We ran r2SCAN+rVV10 on a free-standing (101) film of 6 cation layers cut from tetragonal (P42/nmc) ZrO2 (indexed on a 3.6 × 3.6 × 5.2 Å cell, with 2 H2O taken up on each face, doped with 2 Al for Zr and 1 O vacancy per 45 Å² cell, dopants in the outermost cation layer) (remark: not checked against measurements; includes a lasting rearrangement of the host) and found that its mean CN_eff(Al) is 5.0, its avg. bond length (Al) is 1.855 Å, its average q_Bader(Al) is 2.51 e, its d_min(Al–Al) is 2.91 Å, its minimum Al–oxygen vacancy separation is 4.38 Å and its average change in host bond vectors far from the dopant sites is 0.01 Å.